Co3Pd3Sb2 (P4mm) was studied in PET-OMat-S (machine-learned potential), where its lowest optical phonon at the zone centre (negative if imaginary) equals 74.34 cm⁻¹.
Within MACE-MPA-0 (machine-learned potential), ordered In0.75Ga0.25P (Cm, no. 8) is found to have a lowest optical phonon at the zone centre (negative if imaginary) of 58.46 cm⁻¹.
KAgTe (P4/nmm, no. 129) (+0.5% uniaxial strain parallel to [100]) was studied in GGA-PBEsol, where its lowest optical phonon at the zone centre (negative if imaginary) equals 13.50 cm⁻¹.
Within LDA, ZrTiS4 (P-3m1) (-1.2% biaxial strain in the (0001) plane) is found to have a lowest optical phonon at the zone centre (negative if imaginary) of 43.45 cm⁻¹.
Within PW91, hexagonal hafnium diboride (+0.8% isotropic strain within the (0001) plane) is found to have a lowest optical phonon at the zone centre (negative if imaginary) of 430.0 cm⁻¹.
Within LDA, 1T-titanium diselenide (+1% isotropic strain within the (0001) plane) is found to have a lowest optical phonon at the zone centre (negative if imaginary) of 143.7 cm⁻¹.
2H-tungsten diselenide (+3% equibiaxial strain in (0001), other strain components zero) was studied in GFN1-xTB (tight binding), where its lowest optical phonon at the zone centre (negative if imaginary) equals 18.67 cm⁻¹.
Ba2ZnN2 (I4/mmm, no. 139) (-3% isotropic strain within the (100) plane) was studied in GGA-PBEsol (remark: doubtful), where its lowest optical phonon at the zone centre (negative if imaginary) equals 40.03 cm⁻¹.
ZrSn3S8 (R-3m, no. 166) (+1.6% [0001] uniaxial strain, lateral dimensions fixed) was studied in PET-OMat-S (machine-learned potential), where its lowest optical phonon at the zone centre (negative if imaginary) equals 28.87 cm⁻¹.
Within CHGNet 0.3.0 (machine-learned potential), AgSbHf2O6 (R3, no. 146) is found to have a lowest optical phonon at the zone centre (negative if imaginary) of 58.51 cm⁻¹.
Within r²SCAN, ZrTaC2 (P4/mmm, no. 123) is found to have a lowest optical phonon at the zone centre (negative if imaginary) of 189.4 cm⁻¹.
Within PET-MAD-S 1.6 (machine-learned potential), K2Na3F5 (I4/mmm) is found to have a lowest optical phonon at the zone centre (negative if imaginary) of 60.63 cm⁻¹.